Within TASK on r2SCAN geometries, GaAlAs2 (P-4m2) with Zn on 3.12% of the Ga sites (3.4×10²⁰ cm⁻³) (ordered alloy, periodic array of neutral dopants, at the undoped r2SCAN lattice, no spin-orbit coupling) (remark: the same calculation in HSE06 missed its lab check) is found to have an optical effective mass of the holes of 0.481 m_e and a unscreened plasma energy of 0.990 eV.